Simulation summary

elpasolite Cs2AgScBr6 | r2SCAN | mh* along the heaviest direction: 0.88 m_0 | vertical energy spacing from the valence band edge to the next band below: 0.00 eV | closest approach in energy of the top valence band to the next lower band around the VBM: 0.00 eV | splitting between the spin-up and spin-down valence band maxima: 0.00 eV
SrZnO2 (space group Pnma, No. 62) | r2SCAN+rVV10 | mh* along the heaviest direction: 30.96 m_0 | vertical energy spacing from the valence band edge to the next band below: 0.01 eV | closest approach in energy of the top valence band to the next lower band around the VBM: 0.00 eV | splitting between the spin-up and spin-down valence band maxima: 0.00 eV
wurtzite GaP (space group P63mc, No. 186) | r2SCAN | mh* along the heaviest direction: 0.89 m_0 | vertical energy spacing from the valence band edge to the next band below: 0.00 eV | closest approach in energy of the top valence band to the next lower band around the VBM: 0.00 eV | splitting between the spin-up and spin-down valence band maxima: 0.00 eV [experimental value: GaP (F-43m): hole mass 0.6 m_e (weighted average)]
Ti3SnO8 (space group Immm, No. 71) | r2SCAN | mh* along the heaviest direction: 2.64 m_0 | vertical energy spacing from the valence band edge to the next band below: 0.56 eV | closest approach in energy of the top valence band to the next lower band around the VBM: 0.51 eV | splitting between the spin-up and spin-down valence band maxima: 0.00 eV
SrS2 (space group I4/mcm, No. 140) | r2SCAN+rVV10 | mh* along the heaviest direction: 2.37 m_0 | vertical energy spacing from the valence band edge to the next band below: 1.22 eV | closest approach in energy of the top valence band to the next lower band around the VBM: 1.11 eV | splitting between the spin-up and spin-down valence band maxima: 0.00 eV